Computed values

Y6Co3Ni (Cm, monoclinic), (10-1) surface plane
functional: r²SCAN
surface energy: 0.92 J/m²

Cr3Mn2 (I4/mmm), (105) surface
functional: r2SCAN+rVV10
surface energy: 2.51 J/m²

Mn2Fe3F13 (Cmmm, orthorhombic), (001) surface plane
functional: r2SCAN+U
remark: may be polar
surface energy: 0.82 J/m²

Sc2ZnAl3 (Fmmm, orthorhombic), (111) surface plane
functional: r²SCAN
surface energy: 1.32 J/m²

Ta2TcO7 (I-4m2, tetragonal), (114) surface plane
functional: r²SCAN
surface energy: 1.20 J/m²

InVO4 (Pnc2, orthorhombic), (111) surface plane
functional: r²SCAN
surface energy: 1.02 J/m²

LiFeP2O7 (Aem2, orthorhombic), (010) surface plane
functional: r2SCAN+U
remark: may be polar
surface energy: 1.51 J/m²

LaCoNiIr3 (P-6m2, hexagonal), (11-21) surface plane
functional: r²SCAN
surface energy: 2.05 J/m²